Computed values

## RuSi (space group Pm-3m), off-center O on Ru's site
r2SCAN results
remark: not checked against measurements
E_f − E_f,min for O sites, Ru-rich limit bounded by zero native defect formation energy: 0.00 eV
E_f − E_f,min for O sites, Si-rich limit bounded by zero native defect formation energy: 0.00 eV
formation energy relative to the most stable O site, at the midpoint of the chemical potential range: 0.00 eV

## CH₃C(C)C(C)CH₃* dissociation to CH₃C(C)C(C)CH₂* + H* at the (101̄1) surface of ruthenium
harmonic transition-state theory on r2SCAN+rVV10//rev-vdW-DF2 results
remark: the same calculation in rev-vdW-DF2 missed its lab check on barriers
log10 of the forward rate constant in s⁻¹ at 200 °C: 4.7
log10 of the forward rate constant in s⁻¹ at 300 °C: 6.0
log10 of the forward rate constant in s⁻¹ at 400 °C: 7.0
log10 kb (s⁻¹ per site, unit coverages) at 300 °C: 5.5

## substrate-free ZrO₂ film with a thickness of 8 cation layers, cut parallel to the (101) plane of the polar Pca21 crystal, c as the polar axis, uptake of 4 H₂O per surface in a 37 Å² cell
PBEsol on r2SCAN+rVV10 geometries results
remark: the same calculation in r2SCAN+rVV10 missed its lab check; includes the effect of the field from its faces' net charge; it may have no barrier to the lower form; only metastable
average adsorption energy E_ads per H₂O molecule, referenced to the clean slab (negative if favourable): -1.274 eV

## gas-phase ion-pair formation e⁻ + PtMe3(OH) → PtMe3⁺ + OH⁻ + e⁻
B2GP-PLYP-D3(BJ)//ωB97X-D3(BJ) results
remark: not checked against measurements
0 K thermochemical threshold energy: 7.83 eV

## wurtzite AlN (space group P63mc), O on N's site next to a vacancy of Al, charge +1, spin 3/2, about Cs symmetry
PBEsol on HSE06 geometries results
remark: a state with opposed spins is lower; the ground state is unsure
total spin population on the Al atoms: 0.07 electrons
total spin population on the N atoms: 2.91 electrons
total spin population on the O atoms: 0.02 electrons

## amorphous InGaZnO_x (In/Ga/Zn molar ratio 3/1/2), In atom (with a share of the trapped electrons; neighbours O at 2.09, 2.17, 2.31, 2.42 and 2.45 Å; nearest metal In at 3.03 Å; 1.65 Å from the defect) at an O vacancy (charge 0; the missing O was bonded to 2 In and 1 Ga; nearest metals In at 1.5 Å, In at 1.6 Å, Ga at 2.9 Å, Ga at 3.1 Å and In at 3.4 Å)
HSE06 ΔSCF on r2SCAN geometries results
remark: not checked against measurements; a learned potential made the glass; it may ionize in a larger cell; includes a lasting rearrangement of the glass
EB(In 3d) − ⟨EB(In 3d, defect-free film)⟩: -0.37 eV

## clean Si(100)-p(2×2) surface with asymmetric dimers, O atom (in C5MoO5; bonded to C; O-C 1.14 Å) of reacted Mo(CO)6 (split into C5MoO5 (on Si) and CO (on Si)), surface coverage 0.85 nm⁻²
HSE06 ΔSCF on r2SCAN+rVV10 geometries results
remark: not checked against measurements; other products may be lower; less sure, as electrons probably drifted into a level that the hole pulls down
core-level O 1s binding-energy shift (relative to O bonded to C in gaseous hexacarbonylmolybdenum): -1.00 eV

## gaseous Cr(CO)5(NCMe), NCMe: acetonitrile
ωB97M-V//PBE0-D3(BJ) results
ground-state 2S+1: 1

## the aqueous cleavage of the Si-N bond of Si(NH2)3-NHSi(NH2)3 (a cluster model of silicon nitride) by HF2⁻, 3 further explicit waters, etchant at 1 mol/L, associative path
ωB97M-V/C-PCM//B3LYP-D4 results
remark: this method missed its lab check
Gibbs free energy of the reactant complex relative to the separated reactants at 25 °C: 32.0 kJ/mol
ΔG‡(TS1) vs. separated reactants (Si–F formation, 25 °C): 45.6 kJ/mol
Gibbs free energy of the first intermediate (adduct) relative to the separated reactants at 25 °C: -7.0 kJ/mol
free energy of intermediate 2 (an adduct) with respect to the isolated reactants at 25 °C: 46.2 kJ/mol
ΔG(separated reactants → H-transfer TS3) at 25 °C: 44.8 kJ/mol
G_rel of the 3rd intermediate (adduct, T = 25 °C, zero at isolated reactants): 16.6 kJ/mol

## clean Ge(001)-2x1 with its in-plane lattice constant changed by −3.0%, reaction Si2H6(g) → Si2H5* + H* (dissociative adsorption) at the two atoms of one dimer (bare Ge and bare Ge), A = 2.41 nm² per surface cell
RPBE//r2SCAN+rVV10 results
remark: not checked against measurements
reactant adsorption energy (negative if bound): 0.47 eV
reaction energy relative to the separated reactants: -0.64 eV

## F⁻-mediated splitting of Y(OH)F(H₂O)-OY(OH)₂(H₂O) (Y₂O₃ model cluster) at its Y–O bond under aqueous conditions, with 3 extra explicit water molecules and 1 M etchant, route where the new group first attaches to the metal
PBE0-D3(BJ)/SMD//B3LYP-D4 results
remark: this method missed its lab check; the change with temperature is unreliable; the metal has fewer neighbors than in many solids, so may react far more easily than its film; the metal may hold too few waters; ωB97M-V's barriers on metals are below measured ones; forms with a further bridge, which can be much lower, were left out
lg(k/s⁻¹) per bond from Eyring theory at 80 °C and c(etchant) = 1 mol/L: 7.5

## bare Co(0001) surface, S atom (bonded to H and C, and to 2 Co of the surface) of intact adsorbed MeSH, surface coverage 1.19 nm⁻²
r2SCAN ΔSCF on r2SCAN+rVV10 geometries results
remark: its lab check passed, but had no case like this; at best metastable, as a reacted form is lower
S 2p3/2 binding energy (referenced to the Fermi level, calibrated to one measured line): 163.98 eV

## N on O's site in amorphous In-Zn oxide (In:Zn = 1:2), at an O site originally bonded to Zn at 1.96 Å, In at 2.22 Å, In at 2.23 Å, In at 2.26 Å
r2SCAN results
remark: a learned potential made the glass; not checked against measurements, and a related check on crystals missed; a single hole may be bound too weakly; one site in one model
effective correlation energy U_eff: 0.34 eV

## gas-phase dissociative electron attachment e⁻ + GaMe2F → GaMeF⁻ + CH3
r2SCAN-D4//ωB97X-D3(BJ) results
remark: not checked against measurements
0 K thermochemical threshold energy: 1.43 eV

## amorphous InGaZnO_x (In/Ga/Zn molar ratio 2/1/3), O atom (bonded to 2 In and 2 Zn; to 2 In and 1 Zn without the defect; 3.13 Å from the defect) at an O vacancy holding one H (charge +1; as H on metal; the missing O was bonded to 2 In and 2 Zn; nearest metals In at 1.9 Å, Zn at 1.9 Å, In at 2.4 Å, Zn at 2.4 Å and Zn at 3.7 Å)
r2SCAN results
remark: such values missed their lab check; a learned potential made the glass; the sign means little, as η is near 1
¹⁷O quadrupole coupling C_Q (eQV_zz/h): 3.23 MHz
quadrupolar asymmetry: 0.95

## substitutional N at the O site in amorphous Al₂O₃ between two Pt(111) electrodes, d = 1.1 Å from the electrode's outermost plane, interface 1, 2 Al + 1 Pt coordination, 9.9×10¹³ cm^-2
LAK results
remark: one site in one model; the defect moves or rebonds away from this site; includes a wider rearrangement of the stack; run without spin; not checked against measurements
defect formation energy, EF set by the metal electrode, μ from the total energies of the N₂ and O₂ molecules: 4.19 eV

## Al₃Ti(110)-Al surface carrying an atomic Cl adlayer, in-plane cell area 1.4 nm²
RPBE//rev-vdW-DF2 results
remark: not checked against measurements; the surface itself rearranges; at best metastable in rev-vdW-DF2; lies above a mixture of thinner and denser layers in rev-vdW-DF2
mean reaction energy per adsorbate for forming the adlayer from Cl₂(g), at 7.1 nm⁻²: -1.88 eV

## amorphous InGaZnO_x (In/Ga/Zn molar ratio 5/1/3), In atom (bonded to 6 O; 3.61 Å from the defect) at an O vacancy (charge +2; the missing O was bonded to 3 In and 1 Zn; nearest metals Zn at 2.1 Å, In at 2.5 Å, In at 2.8 Å, In at 2.9 Å and Zn at 3.2 Å)
LAK on r2SCAN geometries results
remark: such values missed their lab check, which had only other elements; a learned potential made the glass; includes a lasting rearrangement of the glass
¹¹⁵In nuclear quadrupole coupling constant (C_Q): -307 MHz

## a regular Si-Si bond with added 2 F near the interface of Si4O5N2 on Si(001), 1.0 Å into the Si from interface 1
r2SCAN results
remark: one site in one model; shallow levels aren't counted
stable charge state throughout the Si band gap: 0.00 e

## MgO(100) (clean surface), N atom (bonded to 2 C and Si, and to Mg of the surface) of intact adsorbed SiMe3(NMe2), surface coverage 0.71 nm⁻²
r2SCAN ΔSCF on r2SCAN+rVV10 geometries results
remark: its lab check passed, but had no case like this
N 1s XPS binding energy referred to the vacuum level of the surface before adsorption and calibrated to a single measured peak: 403.74 eV

## OH-terminated amorphous TiO₂ (4.1 OH nm⁻²), reaction O-H* + Ru(tmm)(CO)3 → O-Ru(CO)3(tmm·H)* (Ru(tmm)(CO)3 = tricarbonyl(trimethylenemethane)ruthenium) at a full inhibitor layer of aniline (bound by aniline + OH* → C6H6N* + H2O; 2.7 per nm²), A = 1.46 nm² per cell
optB88-vdW//r2SCAN+rVV10 results
remark: not checked against measurements; one patch of a glass that a learned potential made; other bonds change too
reaction energy to the adsorbed products, relative to the separated reactants: -1.51 eV

## gaseous HfCpF2, name: (cyclopentadienyl)difluorohafnium
binary-encounter-Bethe (BEB) theory on Hartree-Fock orbitals with an ωB97M-V threshold results
remark: not checked against measurements; Hartree-Fock's electronic state may differ from DFT's
Maxwellian EII rate coefficient at kT_e = 2 eV: 8.5e-16 m³/s
Maxwellian EII rate coefficient at kT_e = 3 eV: 4.6e-15 m³/s
Maxwellian EII rate coefficient at kT_e = 5 eV: 2.3e-14 m³/s
Maxwellian EII rate coefficient at kT_e = 10 eV: 1.1e-13 m³/s

## an adatom of Cl on free-standing monolayer 1T-SnS2
HSE06 results
lowest-energy charge state for a mid-gap Fermi level: 1 e
upper end of the range of stable charges: 1 e
lowest stable charge state: -1 e

## gas-phase reaction TiCl3(StBu) → TiCl3(SH) + Me2C=CH2
CCSD(T)//ωB97M-V results
remark: not checked against measurements; a lower saddle may have been missed
single-step barrier height in enthalpy at 298 K: 154.9 kJ/mol

## Al/Ir-terminated IrAl(110): Al(Me-amd)I2* -> AlI₂* + Me-amd*, Me-amd: N,N'-dimethylacetamidinate
harmonic transition-state theory on RPBE//rev-vdW-DF2 results
remark: an adsorbate has partly split
log10 of the forward rate constant in s⁻¹ at 200 °C: 10.9
log10 of the forward rate constant in s⁻¹ at 300 °C: 11.3
log10 of the forward rate constant in s⁻¹ at 400 °C: 11.5

## gaseous Cu(PH3)⁻, in loosely held pieces, anion of: (phosphine)copper
ωB97M-V//ωB97X-D3(BJ) results
2S+1 (ground state): 1

## the gas-phase dissociative electron attachment e⁻ + BCl3(NH3) → BCl2(NH3) + Cl⁻
PBE0-D3(BJ)//ωB97X-D3(BJ) results
remark: not checked against measurements
0 K thermochemical threshold energy: 1.36 eV

## paratellurite (TeO₂), substitutional Y on the Te site (Y_Te)
HSE06 results
remark: the host's gap may be too narrow; not checked against measurements
ε(3+/2+) − Ev: 0.35 eV
Ec − ε(3+/2+): 3.86 eV

## silanol-terminated SiO₂(101) in the α-cristobalite structure, αOH = 4.9 OH/nm² (single silanols only), reaction O-H* + SiH4 → O-SiH3* + H2 (first ligand exchange), A = 1.63 nm² per surface cell
transition-state theory on rev-vdW-DF2//r2SCAN+rVV10 results
remark: r2SCAN+rVV10 missed its lab check on barriers
base-10 logarithm of the rate constant (s⁻¹) at 300 °C, with the adsorbed state as the initial state: -2.2

## the reaction CHCCH* → CHC* + CH* on W(110)
non-spin-polarized r2SCAN+rVV10//rev-vdW-DF2 in VASP results
remark: the same calculation in rev-vdW-DF2 missed its lab check; these minima needn't be the lowest
Ea,fwd (from the adjacent pre-TS minimum): 0.358 eV
Ea,rev from the local minimum directly following the TS: 1.042 eV

## initially clean monoclinic HfO₂(1̄11) with 5.3 HF per nm² adsorbed, surface area of 1.31 nm² per cell
rev-vdW-DF2//r2SCAN+rVV10 results
remark: a rebuilt layer, which a real surface needn't reach
shift of the vacuum level from the unmodified surface, relative to the potential deep in the slab: -0.08 eV

## SiN(a) → N(a) + Si(a) dissociation step on the Si-terminated (112) facet of tetragonal MoSi₂
harmonic transition-state theory on RPBE//rev-vdW-DF2 results
remark: the surface itself rearranges; the saddle has no imaginary mode on a rigid slab
log10 of the forward rate constant in s⁻¹ at 200 °C: 7.4
log10 of the forward rate constant in s⁻¹ at 300 °C: 8.4
log10 of the forward rate constant in s⁻¹ at 400 °C: 9.1
log10 kb (s⁻¹ per site, unit coverages) at 300 °C: 7.8